DFT results

r2SCAN meta-GGA gives BaSrMgWO6 (F-43m) an effective mass of electrons of 1.20 m0.

r²SCAN+rVV10 gives BaMg2Sb2 (P-3m1) an effective mass of electrons of 0.36 m0.

r²SCAN+rVV10 predicts that Ba2CaIn2P4 (C2/m) has an effective mass of electrons of 0.33 m0.

r²SCAN+rVV10 predicts that CsKHfS3 (C2/c) has an effective mass of electrons of 1.80 m0.

r²SCAN+rVV10 predicts that TlYSe2 (P63/mmc) has an effective mass of electrons of 0.51 m0.

r²SCAN+U gives SrMnO3 (C2/c) an effective mass of electrons of 3.10 m0.

r2SCAN meta-GGA gives Be2GeO4 (R-3) an effective mass of electrons of 0.52 m0.

r²SCAN+U gives NiNb2O6 (P1) an effective mass of electrons of 2.10 m0.

r2SCAN meta-GGA gives Sr2Bi3V3O14 (P-1) an effective mass of electrons of 4.10 m0.

r2SCAN meta-GGA predicts that K3ScMo3O12 (Pca21) has an effective mass of electrons of 5.50 m0.

r²SCAN+rVV10 gives C11H7ClFN3O (P-1) an effective mass of electrons of 9.70 m0.

r2SCAN meta-GGA gives K2EuF6 (Immm) an effective mass of electrons of 20.00 m0.

r²SCAN+rVV10 gives C24H30N6O6S4 (P-1) an effective mass of electrons of 6.60 m0.

r²SCAN+U+rVV10 gives ScInVCl6 (P-31c) an effective mass of electrons of 5.00 m0.

r²SCAN+rVV10 gives Tl3BiSb2Te6 (C2/m) an effective mass of electrons of 0.14 m0.

r²SCAN+rVV10 predicts that Li2SrBr4 (C2/m) has an effective mass of electrons of 0.38 m0.